Relaxed structures from a DFT study of one He atom in amorphous MgAl2O4

They can include metastable forms, forms that only their symmetry keeps from distorting, and reference structures, such as a clean host or a free molecule. Many lattices were held, and may come from another functional. Learned potentials proposed many of the starting structures, and made any amorphous part.

A cell of the film with one added He (30 Al, 1 He, 15 Mg and 60 O atoms), relaxed in r2SCAN+rVV10:
106
Lattice="10.4466 0.2226 -0.0944 0.2246 10.2154 -0.1457 -0.094 -0.1439 10.696" pbc="T T T"
O 3.421 5.051 -0.097
He 8.073 1.582 -0.008
O 6.051 5.212 0.019
O 1.659 8.654 0.105
Mg 2.827 6.975 0.182
O 0.071 0.748 0.337
Mg 2.341 0.205 0.549
O 10.035 6.039 0.485
Al 5.801 3.648 0.714
O 4.828 7.703 0.662
Al 3.192 3.421 0.843
O 7.584 7.484 1.015
Mg 0.442 4.182 1.066
Al 6.11 6.617 1.083
O 5.684 0.99 1.303
Mg 7.056 9.343 1.266
O 3.069 1.74 1.596
Al 9.052 6.857 1.679
Al 9.826 1.446 1.799
O 7.145 3.186 1.768
O 9.699 3.2 1.784
O 4.631 3.855 2.021
O 8.276 0.589 2.125
O 2.638 6.873 2.141
Mg 1.315 8.36 2.092
O 2.006 4.079 2.239
O 3.034 9.58 2.215
O 9.884 8.182 2.361
Al 4.193 0.544 2.504
Al 6.895 1.597 2.498
Mg 4.25 7.998 2.672
O 5.641 9.439 2.849
Al 8.441 3.861 2.873
O 8.635 5.625 2.91
O 5.806 6.383 2.856
Al 2.48 5.487 3.13
O 0.515 1.079 3.32
Mg 2.1 2.473 3.373
Al 5.208 4.766 3.372
O 6.289 1.477 4.128
O 6.76 4.443 4.09
Al 7.353 6.235 4.114
O 7.842 7.938 4.104
Al 9.543 8.561 4.093
Mg 2.307 10.029 4.05
O 3.52 1.229 4.162
O 8.764 2.716 4.205
O 1.18 5.924 4.209
O 0.89 8.787 4.162
O 3.783 5.108 4.294
Mg 6.932 9.649 4.414
Al 9.807 1.366 4.637
O 3.225 8.219 4.654
O 9.022 10.156 4.873
Al 1.564 7.458 5.101
Al 4.884 1.39 5.298
O 1.811 3.331 5.318
Mg 7.175 3.072 5.43
Al 1.128 4.91 5.639
O 10.144 7.721 5.702
O 5.421 9.94 5.752
O 7.588 6.016 5.948
Al 4.338 8.565 5.954
O 0.548 0.927 6.072
O 5.336 2.831 6.153
O 10.023 5.016 6.228
Mg 4.05 5.381 6.246
O 5.171 7.051 6.174
O 2.136 6.289 6.499
Mg 10.094 9.681 6.642
Al 1.632 2.192 6.659
Al 9.14 6.569 6.666
O 8.307 2.929 7.011
Al 6.611 6.902 7.157
O 3.161 1.561 7.33
O 3.206 8.861 7.274
O 7.961 8.043 7.425
Al 9.564 4.024 7.72
Mg 4.81 2.732 8.017
O 0.88 3.133 7.967
O 4.021 4.537 8.052
Al 2.097 7.31 8.078
O 0.757 8.477 8.058
Al 2.867 0.135 8.318
O 9.108 5.726 8.338
O 8.804 0.243 8.393
Al 8.072 1.879 8.4
O 5.976 6.663 8.739
O 6.385 1.71 8.839
Al 8.107 9.041 8.878
O 1.35 0.499 9.132
Mg 2.163 4.361 9.058
O 1.2 6.086 9.144
O 3.533 7.063 9.078
O 9.305 2.881 9.265
Al 4.636 5.59 9.396
Al 10 6.613 9.585
Mg 5.026 8.296 9.551
O 3.933 -0.042 9.731
Al 0.442 1.932 9.697
Al 0.41 9.263 9.666
O 9.429 8.316 9.815
O 6.704 9.493 9.875
Al 5.428 0.894 10.15
O 4.614 2.6 10.323
O 1.522 3.059 10.502

A cell of the film with one added He (30 Al, 1 He, 15 Mg and 60 O atoms), relaxed in r2SCAN+rVV10:
106
Lattice="10.4466 0.2226 -0.0944 0.2246 10.2154 -0.1457 -0.094 -0.1439 10.696" pbc="T T T"
O 3.408 5.037 -0.073
O 6.037 5.198 0.032
O 1.652 8.64 0.131
Mg 2.824 6.962 0.215
O 0.048 0.728 0.334
O 10.034 6.026 0.51
Mg 2.344 0.187 0.575
Al 5.773 3.632 0.715
O 4.824 7.689 0.686
Al 3.172 3.405 0.871
O 7.577 7.465 1.029
Mg 0.421 4.158 1.082
Al 6.103 6.6 1.103
O 5.649 0.959 1.331
Mg 7.047 9.323 1.274
O 3.054 1.727 1.635
Al 9.041 6.835 1.7
Al 9.788 1.439 1.779
O 7.105 3.159 1.77
O 9.646 3.186 1.766
O 4.612 3.846 2.033
O 8.242 0.573 2.065
Mg 1.305 8.346 2.119
O 2.633 6.861 2.17
O 3.027 9.564 2.244
O 1.985 4.069 2.27
O 9.877 8.152 2.394
Al 4.187 0.524 2.54
Al 6.873 1.572 2.506
Mg 4.245 7.981 2.698
Al 8.389 3.832 2.867
O 8.604 5.597 2.917
O 5.8 6.362 2.874
O 5.636 9.41 2.877
Al 2.476 5.476 3.159
O 0.485 1.078 3.314
Mg 2.108 2.457 3.399
Al 5.2 4.746 3.384
He 10.494 4.179 3.814
O 6.255 1.45 4.134
O 6.745 4.417 4.114
Al 7.342 6.21 4.139
O 7.836 7.91 4.135
Al 9.537 8.531 4.123
Mg 2.295 10.019 4.076
O 3.506 1.209 4.2
O 8.701 2.656 4.188
O 0.88 8.78 4.19
O 3.785 5.092 4.315
O 1.204 5.929 4.259
Mg 6.921 9.622 4.435
Al 9.786 1.34 4.634
O 3.221 8.219 4.684
O 9.008 10.131 4.884
Al 1.57 7.461 5.135
Al 4.876 1.366 5.333
O 1.866 3.343 5.391
Mg 7.171 3.042 5.459
Al 1.165 4.919 5.7
O 10.143 7.706 5.733
O 5.425 9.918 5.784
O 7.595 5.986 5.972
Al 4.341 8.545 5.982
O 0.542 0.928 6.066
O 5.352 2.789 6.205
O 5.179 7.029 6.183
O 10.049 5.001 6.27
Mg 4.059 5.357 6.268
O 2.152 6.293 6.537
Al 1.635 2.174 6.69
Al 9.144 6.547 6.694
Mg 10.085 9.671 6.662
O 8.312 2.902 7.047
Al 6.614 6.882 7.176
O 3.216 8.84 7.307
O 3.164 1.536 7.356
O 7.96 8.025 7.449
Al 9.56 4.006 7.754
O 0.868 3.091 8.011
Mg 4.81 2.714 8.066
O 4.015 4.519 8.076
Al 2.096 7.302 8.109
O 0.759 8.472 8.079
Al 2.87 0.115 8.347
O 8.801 0.228 8.417
O 9.097 5.705 8.367
Al 8.081 1.868 8.46
O 5.964 6.648 8.752
O 6.409 1.72 8.934
Al 8.104 9.026 8.902
Mg 2.156 4.344 9.087
O 3.525 7.048 9.113
O 1.356 0.483 9.158
O 1.189 6.069 9.156
O 9.297 2.87 9.319
Al 4.625 5.577 9.416
Al 9.993 6.596 9.609
Mg 5.021 8.278 9.572
O 4.157 10.153 9.615
Al 0.441 1.916 9.712
Al 0.404 9.252 9.69
O 9.427 8.298 9.835
O 6.697 9.473 9.893
Al 5.424 0.872 10.192
O 4.578 2.577 10.341
O 1.513 3.041 10.532

A cell of the film with one added He (30 Al, 1 He, 15 Mg and 60 O atoms), relaxed in r2SCAN+rVV10:
106
Lattice="10.4466 0.2226 -0.0944 0.2246 10.2154 -0.1457 -0.094 -0.1439 10.696" pbc="T T T"
O 3.39 5.086 -0.089
O 6.036 5.25 -0.015
O 10.344 0.966 0.094
O 1.607 8.67 0.119
Mg 2.797 7 0.218
Mg 2.369 0.169 0.487
O 10.021 6.042 0.467
Al 5.794 3.676 0.663
O 4.82 7.736 0.686
Al 3.183 3.439 0.811
O 7.594 7.52 1.006
Mg 0.428 4.196 1.051
Al 6.119 6.652 1.054
O 5.607 1.047 1.336
Mg 7 9.358 1.308
O 3.024 1.735 1.509
Al 9.682 1.443 1.634
O 7.131 3.213 1.73
O 9.669 3.209 1.731
Al 9.068 6.89 1.666
O 8.161 0.6 2.031
O 4.627 3.859 1.973
Mg 1.308 8.461 2.13
O 2.603 6.904 2.168
O 3.016 9.617 2.233
O 1.976 4.059 2.263
O 9.898 8.197 2.392
Al 4.161 0.572 2.487
Al 6.842 1.644 2.495
Mg 4.232 8.023 2.704
Al 8.437 3.887 2.849
O 5.857 6.404 2.82
O 8.647 5.658 2.904
O 5.62 9.481 2.864
O 0.398 0.929 3.049
Mg 1.955 2.294 3.122
Al 2.482 5.482 3.131
Al 5.245 4.79 3.291
O 6.782 4.443 4.049
O 3.533 1.339 4.091
Al 7.342 6.273 4.095
O 7.823 7.99 4.113
Al 9.558 8.552 4.118
O 6.314 1.525 4.165
O 8.79 2.707 4.153
O 3.853 5.179 4.206
O 1.229 5.954 4.248
O 0.895 8.826 4.24
Mg 2.319 10.105 4.159
Mg 6.885 9.679 4.42
Al 9.882 1.353 4.493
O 3.272 8.315 4.637
O 9.113 10.18 4.944
Al 1.673 7.516 5.075
Al 4.863 1.466 5.277
Mg 7.211 3.07 5.403
O 0.994 1.355 5.454
O 10.035 7.616 5.678
O 2.321 3.793 5.831
Al 1.21 5.103 5.779
O 5.388 10.025 5.757
O 7.573 5.982 5.939
Al 4.36 8.584 5.975
O 5.276 2.961 6.13
Mg 4.093 4.779 6.126
O 5.223 7.098 6.108
O 10.084 4.893 6.217
O 2.091 6.499 6.524
Al 1.817 2.349 6.633
Al 9.144 6.395 6.616
Mg 9.606 9.274 6.773
O 8.286 2.85 7.02
Al 6.598 6.929 7.133
He 10.371 0.884 7.179
O 3.213 8.904 7.289
O 3.241 1.583 7.368
O 7.95 8.088 7.44
Al 9.56 3.931 7.722
O 0.839 2.974 7.994
Mg 4.839 2.741 8.087
O 4.05 4.536 8.098
Al 2.077 7.393 8.085
O 0.684 8.52 8.054
Al 2.893 0.166 8.338
O 9.095 5.66 8.303
O 8.675 0.184 8.481
Al 8.052 1.844 8.461
O 5.964 6.742 8.734
O 6.379 1.727 8.915
Mg 2.165 4.379 9.05
Al 8.019 8.988 8.995
O 1.171 6.085 9.081
O 3.493 7.108 9.116
O 1.412 0.494 9.203
O 9.27 2.872 9.285
Al 4.614 5.647 9.38
Al 9.981 6.58 9.552
Mg 4.988 8.324 9.569
Al 0.445 1.936 9.653
Al 0.347 9.272 9.671
O 3.935 -0.036 9.759
O 9.395 8.262 9.826
O 6.643 9.501 9.959
Al 5.404 0.908 10.199
O 4.58 2.624 10.3
O 1.496 3.088 10.488

A cell of the film with one added He (30 Al, 1 He, 15 Mg and 60 O atoms), relaxed in r2SCAN+rVV10:
106
Lattice="10.2753 0.0118 -0.1929 0.0118 10.4758 -0.1255 -0.1924 -0.1262 10.6715" pbc="T T T"
O 5.147 3.69 -0.126
Mg 6.173 0.33 -0.041
O 3.034 1.403 0.016
O 1.701 3.535 0.204
Mg 9.903 3.892 0.169
O 8.016 4.649 0.224
Al 5.667 7.749 0.19
O 10.109 1.617 0.361
O 7.193 2.03 0.49
O 3.998 7.943 0.592
Al 1.982 5.234 0.727
O 9.702 8.459 0.714
Al 6.648 3.662 0.791
O 1.822 7.024 0.797
Mg 3.403 10.067 0.818
Al 8.209 9.249 1.186
O 6.956 7.978 1.43
Al 2.134 2.193 1.508
O 5.258 10.384 1.452
O 0.376 5.22 1.721
O 1.907 0.38 2
O 3.171 5.258 2.057
Al 3.362 7.092 2.065
Mg 0.394 7.255 2.094
O 8.021 0.091 2.441
Mg 9.977 1.042 2.356
O 3.568 2.651 2.4
O 6.26 4.199 2.49
O 0.798 2.706 2.741
Al 4.367 4.159 2.86
O 4.867 6.782 2.908
Al 6.257 0.179 3.017
O 2.232 8.132 3.026
Al 6.317 7.612 3.108
Al 0.473 4.343 3.226
Al 1.871 9.852 3.297
Al 7.421 4.702 3.812
O 10.152 7.272 3.763
O 0.231 10.206 3.791
O 9.195 4.498 3.916
O 6.238 9.158 3.878
O 5.696 1.497 4.004
O 7.374 6.505 4.09
Mg 3.587 1.801 4.218
He 8.565 1.894 4.244
O 3.034 -0.039 4.555
O 4.306 3.751 4.61
O 1.394 5.017 4.649
Mg 1.709 7.198 4.768
Al 8.887 7.079 4.89
Al 10.033 9.585 5.133
O 6.822 4.074 5.324
Al 5.762 2.621 5.353
O 8.563 8.679 5.5
O 3.473 7.709 5.586
Al 0.008 4.643 5.772
Mg 6.574 9.014 5.761
O 1.923 2.401 5.912
Mg 2.926 4.341 5.939
Al 3.201 9.489 5.881
O 1.208 8.773 5.971
O 9.759 0.511 6.348
O 9.539 3.265 6.284
O 9.47 6.103 6.305
O 6.862 1.722 6.544
O 4.426 1.901 6.472
Mg 6.276 5.407 6.618
O 4.868 9.733 6.645
Al 0.391 1.999 6.721
Al 4.224 7.078 7.002
O 6.06 7.376 7.022
O 4.339 5.334 7.087
Al 5.619 0.781 7.329
Al 2.85 1.796 7.322
O 1.336 4.838 7.261
Mg 7.966 3.09 7.39
O 2.588 0.017 7.495
O 7.207 9.81 7.565
Al 8.72 0.198 7.753
Mg 1.333 8.959 7.93
O 7.186 4.68 8.12
Al 0.105 5.863 8.083
O 3.266 7.727 8.31
O 1.089 2.067 8.361
Al 6.762 8.301 8.394
O 3.266 3.124 8.546
O 9.924 9.762 8.624
O 8.471 1.662 8.676
Mg 3.902 9.603 8.659
O 0.567 7.34 8.939
O 4.99 0.951 9.042
Al 1.549 3.837 8.98
Mg 4.369 4.907 9.106
O 8.092 7.305 9.122
O -0.159 4.636 9.303
Al 7.391 5.597 9.56
Al 9.542 8.308 9.618
O 5.575 8.853 9.577
O 2.536 5.437 9.72
Mg 1.049 0.637 9.876
Al 4.041 2.245 9.886
O 5.751 6.179 9.923
Al 2.372 7.398 9.905
O 2.161 9.306 9.854
Al 8.366 1.191 10.347
O 7.841 9.966 10.301

A cell of the film with one added He (30 Al, 1 He, 15 Mg and 60 O atoms), relaxed in r2SCAN+rVV10:
106
Lattice="10.2753 0.0118 -0.1929 0.0118 10.4758 -0.1255 -0.1924 -0.1262 10.6715" pbc="T T T"
O 5.121 3.686 -0.089
Mg 6.181 0.291 -0.029
O 3.025 1.394 0.006
O 1.724 3.534 0.231
Mg 9.913 3.908 0.188
O 8.021 4.661 0.278
O 10.106 1.656 0.365
Al 5.618 7.727 0.421
O 3.873 8.055 0.423
O 7.173 2.042 0.483
O 9.821 8.555 0.688
Al 6.638 3.672 0.806
Al 2.031 5.213 0.767
O 1.816 6.99 0.795
Mg 3.382 10.071 0.779
Al 8.326 9.339 1.166
O 7.186 8.036 1.391
Al 2.104 2.16 1.497
O 5.262 10.341 1.473
O 0.411 5.203 1.751
Al 3.351 7.164 1.932
O 1.89 0.361 1.987
O 3.259 5.311 2.12
Mg 0.378 7.243 2.074
O 5.097 7.07 2.237
O 8.05 0.157 2.447
Mg 9.974 1.061 2.383
O 3.538 2.594 2.4
O 6.231 4.189 2.519
O 0.804 2.692 2.766
Al 4.357 4.054 2.851
Al 6.274 0.18 3.024
Al 6.49 7.675 3.008
O 2.277 8.12 3.015
Al 0.467 4.324 3.252
Al 1.873 9.836 3.282
O 10.153 7.249 3.748
Al 7.415 4.676 3.833
O 0.229 10.176 3.778
O 9.182 4.465 3.927
O 6.279 9.147 3.884
O 5.702 1.496 4.009
O 7.377 6.494 4.052
Mg 3.565 1.776 4.25
O 3.038 10.416 4.426
O 4.282 3.708 4.611
He 4.969 6.086 4.553
O 1.388 5.002 4.666
Mg 1.714 7.183 4.747
Al 8.894 7.059 4.887
Al 10.028 9.579 5.129
Al 5.755 2.604 5.373
O 6.793 4.087 5.357
O 8.563 8.657 5.498
O 3.484 7.69 5.563
Al 0.012 4.627 5.796
Mg 6.567 8.973 5.786
O 1.913 2.392 5.921
O 1.209 8.761 5.95
Al 3.19 9.473 5.882
Mg 2.918 4.317 5.965
O 9.736 0.509 6.328
O 9.521 3.254 6.292
O 9.452 6.082 6.309
O 4.419 1.878 6.477
O 6.856 1.714 6.566
O 4.857 9.709 6.639
Al 0.376 1.989 6.731
Mg 6.27 5.397 6.692
Al 4.206 7.077 7.011
O 4.325 5.331 7.11
O 6.046 7.364 7.069
Al 5.614 0.75 7.34
Al 2.842 1.783 7.333
O 1.323 4.83 7.271
Mg 7.952 3.101 7.413
O 2.584 0.01 7.482
O 7.172 9.796 7.587
Al 8.681 0.201 7.735
Mg 1.317 8.967 7.909
Al 0.084 5.848 8.097
O 7.163 4.676 8.199
O 3.209 7.742 8.271
O 1.088 2.066 8.366
O 3.27 3.117 8.549
Al 6.73 8.291 8.47
O 9.895 9.756 8.567
O 8.483 1.672 8.664
Mg 3.891 9.576 8.69
O 0.558 7.329 8.931
Al 1.558 3.839 8.996
O 4.987 0.934 9.052
O 8.1 7.306 9.148
Mg 4.381 4.928 9.153
O -0.157 4.617 9.315
Al 7.365 5.629 9.63
Al 9.551 8.331 9.596
O 2.538 5.426 9.733
O 5.572 8.83 9.666
O 2.069 9.339 9.805
Mg 1.02 0.632 9.853
Al 4.043 2.234 9.889
Al 2.327 7.419 9.875
O 5.737 6.203 10.023
Al 8.361 1.238 10.339
O 7.877 10.011 10.285

A cell of the film with one added He (30 Al, 1 He, 15 Mg and 60 O atoms), relaxed in r2SCAN+rVV10:
106
Lattice="10.2753 0.0118 -0.1929 0.0118 10.4758 -0.1255 -0.1924 -0.1262 10.6715" pbc="T T T"
O 5.144 3.689 -0.129
Mg 6.169 0.325 -0.04
O 3.036 1.398 0.014
O 1.71 3.529 0.198
Mg 9.914 3.879 0.158
O 8.019 4.608 0.184
Al 5.668 7.752 0.196
O 10.103 1.625 0.362
O 7.18 2.017 0.495
O 3.997 7.945 0.593
Al 1.992 5.228 0.725
O 9.696 8.456 0.724
Al 6.647 3.652 0.785
O 1.824 7.02 0.796
Mg 3.405 10.066 0.818
Al 8.21 9.263 1.199
O 6.936 8.014 1.446
Al 2.141 2.189 1.506
O 5.256 10.392 1.457
O 0.4 5.205 1.719
He 8.514 6.248 1.898
O 1.909 0.376 1.998
O 3.188 5.258 2.047
Al 3.363 7.092 2.065
Mg 0.407 7.258 2.102
Mg 9.977 1.048 2.362
O 3.573 2.65 2.398
O 8.029 0.11 2.455
O 6.267 4.206 2.483
O 0.81 2.696 2.746
Al 4.373 4.156 2.857
O 4.861 6.795 2.92
Al 6.259 0.188 3.02
O 2.224 8.127 3.027
Al 6.307 7.626 3.126
Al 0.479 4.332 3.225
Al 1.872 9.851 3.297
Al 7.419 4.696 3.82
O 10.146 7.27 3.771
O 0.232 10.205 3.792
O 9.192 4.488 3.905
O 6.241 9.174 3.89
O 5.693 1.507 3.999
O 7.357 6.505 4.121
Mg 3.586 1.803 4.217
O 3.035 -0.04 4.555
O 4.308 3.754 4.608
O 1.392 5.015 4.646
Mg 1.705 7.198 4.772
Al 8.881 7.081 4.902
Al 10.032 9.585 5.134
O 6.824 4.064 5.329
Al 5.764 2.615 5.356
O 8.562 8.681 5.509
O 3.47 7.709 5.586
Al 0.007 4.64 5.769
Mg 6.576 9.018 5.771
O 1.926 2.399 5.908
Mg 2.927 4.343 5.936
Al 3.199 9.489 5.882
O 1.207 8.773 5.973
O 9.758 0.509 6.348
O 9.536 3.256 6.267
O 9.469 6.097 6.307
O 6.864 1.708 6.54
O 4.428 1.9 6.473
Mg 6.271 5.413 6.602
O 4.864 9.731 6.649
Al 0.391 1.996 6.713
Al 4.222 7.08 7.003
O 6.058 7.378 7.027
O 4.337 5.336 7.085
Al 5.619 0.778 7.332
Al 2.85 1.796 7.319
O 1.336 4.837 7.256
Mg 7.961 3.089 7.376
O 2.585 0.018 7.494
O 7.205 9.809 7.574
Al 8.717 0.2 7.753
Mg 1.328 8.962 7.933
O 7.175 4.68 8.104
Al 0.108 5.863 8.083
O 3.264 7.727 8.311
O 1.087 2.068 8.356
Al 6.761 8.298 8.399
O 3.267 3.123 8.542
O 9.92 9.765 8.629
O 8.467 1.665 8.676
Mg 3.9 9.603 8.659
O 0.564 7.341 8.941
O 4.988 0.949 9.043
Al 1.552 3.836 8.975
Mg 4.373 4.907 9.104
O 8.092 7.301 9.126
O -0.155 4.633 9.297
Al 7.39 5.585 9.547
Al 9.538 8.311 9.625
O 5.573 8.852 9.579
O 2.538 5.437 9.715
Mg 1.046 0.64 9.875
Al 4.039 2.243 9.884
O 5.759 6.177 9.936
Al 2.37 7.398 9.904
O 2.158 9.305 9.854
Al 8.359 1.195 10.348
O 7.843 9.967 10.308

A cell of the film with one added He (30 Al, 1 He, 15 Mg and 60 O atoms), relaxed in r2SCAN+rVV10:
106
Lattice="10.2753 0.0118 -0.1929 0.0118 10.4758 -0.1255 -0.1924 -0.1262 10.6715" pbc="T T T"
O 5.126 3.714 -0.112
Mg 6.161 0.354 -0.047
O 3.033 1.412 0.028
O 1.705 3.543 0.219
Mg 9.899 3.903 0.188
O 8.01 4.675 0.243
Al 5.66 7.768 0.182
O 10.095 1.642 0.369
O 7.167 2.063 0.459
O 3.992 7.953 0.592
Al 1.984 5.242 0.742
O 9.686 8.48 0.731
Al 6.635 3.688 0.795
O 1.815 7.034 0.808
Mg 3.397 10.08 0.828
Al 8.189 9.301 1.167
O 6.938 8.022 1.416
Al 2.128 2.2 1.522
O 5.25 10.409 1.45
O 0.38 5.222 1.736
O 1.89 0.385 2.003
O 3.178 5.273 2.069
Al 3.362 7.107 2.071
Mg 0.394 7.257 2.111
O 8.002 0.191 2.39
Mg 9.96 1.063 2.371
O 3.556 2.657 2.422
O 6.251 4.212 2.498
O 0.795 2.709 2.755
Al 4.361 4.161 2.873
O 4.864 6.819 2.921
Al 6.253 0.221 3.01
O 2.23 8.143 3.033
He 8.618 8.579 3.046
Al 6.319 7.637 3.102
Al 0.474 4.348 3.245
Al 1.859 9.86 3.303
Al 7.422 4.712 3.816
O 0.207 10.185 3.795
O 9.191 4.476 3.928
O 6.273 9.192 3.868
O 5.687 1.522 4.01
O -0.066 7.159 3.996
O 7.397 6.522 4.069
Mg 3.57 1.817 4.25
O 3.019 -0.028 4.562
O 4.304 3.766 4.624
O 1.41 4.979 4.673
Mg 1.741 7.188 4.779
Al 8.915 7.051 4.911
Al 10.051 9.594 5.165
O 6.818 4.098 5.333
Al 5.759 2.642 5.358
O 8.591 8.661 5.5
O 3.489 7.717 5.591
Al 0.016 4.632 5.787
Mg 6.591 9.024 5.757
O 1.92 2.395 5.927
Al 3.202 9.496 5.886
Mg 2.929 4.338 5.963
O 1.225 8.776 5.982
O 9.535 3.257 6.289
O 9.463 6.082 6.332
O 9.761 0.512 6.367
O 6.853 1.741 6.548
O 4.416 1.914 6.473
Mg 6.277 5.417 6.637
O 4.873 9.744 6.64
Al 0.39 2.001 6.739
Al 4.23 7.088 7.012
O 6.066 7.386 7.026
O 4.339 5.344 7.101
Al 5.612 0.795 7.325
Al 2.849 1.799 7.338
O 1.336 4.833 7.281
Mg 7.962 3.099 7.393
O 2.591 0.021 7.503
O 7.217 9.816 7.556
Al 8.725 0.203 7.775
Mg 1.341 8.963 7.945
O 7.186 4.686 8.137
Al 0.105 5.86 8.101
O 3.263 7.736 8.316
O 1.089 2.068 8.379
Al 6.766 8.316 8.395
O 3.262 3.135 8.553
O 9.93 9.766 8.64
O 8.477 1.676 8.676
Mg 3.9 9.614 8.665
O 0.567 7.343 8.949
O 4.978 0.968 9.039
Al 1.546 3.839 8.998
Mg 4.362 4.92 9.115
O 8.093 7.319 9.132
O -0.161 4.638 9.322
Al 7.389 5.612 9.57
Al 9.547 8.312 9.632
O 5.571 8.871 9.57
O 2.533 5.448 9.733
Mg 1.042 0.644 9.896
Al 4.035 2.26 9.897
O 5.747 6.196 9.922
Al 2.371 7.405 9.915
O 2.159 9.314 9.863
Al 8.354 1.222 10.35
O 7.83 9.995 10.279
